Calculated properties

We ran r2SCAN on FeZn2Cu [P4/mmm, No. 123] and found that its density of states within about 0.2 eV of the Fermi level is 0.407 states/eV per atom, its mean Fermi velocity is 6.101 10⁵ m/s, its spin polarisation near the Fermi level is -31.28 % and its largest spin moment on one atom is 2.847 μB. We ran SG4 on Sn5GeSi3C [Cm, No. 8] and found that its density of states within about 0.2 eV of the Fermi level is 0.070 states/eV per atom. We ran HISS on PtNi3Ge2 [P4mm, No. 99] and found that its density of states within about 0.2 eV of the Fermi level is 0.143 states/eV per atom. We ran MS-PBEl on hcp ruthenium (+2% uniaxial strain along [1-100], other dimensions held) and found that its density of states within about 0.2 eV of the Fermi level is 0.781 states/eV per atom, its mean Fermi velocity is 6.567 10⁵ m/s, its energy relative to the unstrained cell is 9.734 meV/atom and its uniaxial stress, positive in tension is 11.74 GPa. When Pt5Au [P4/mmm, No. 123] (+1.2% biaxial strain in the (001) plane) is calculated with optB88-vdW, the density of states within about 0.2 eV of the Fermi level is 1.553 states/eV per atom, the energy relative to the unstrained cell is 2.051 meV/atom and the mean in-plane stress, positive in tension is 1.619 GPa. When Ag2TiCrS4 [P2/m] (on the lattice of Na2TiCrS4) is calculated with PBEsol, the density of states within about 0.2 eV of the Fermi level is 0.460 states/eV per atom, the spin polarisation near the Fermi level is -40.55 % and the largest spin moment on one atom is 2.704 μB. When Pd7Li [Fm-3m, No. 225] (on the lattice of Pd7Ni) is calculated with HSE06, the density of states within about 0.2 eV of the Fermi level is 1.163 states/eV per atom. When TaZrMo4 [F-43m] (on the lattice of HfZrMo4) is calculated with HSE06, the density of states within about 0.2 eV of the Fermi level is 0.430 states/eV per atom.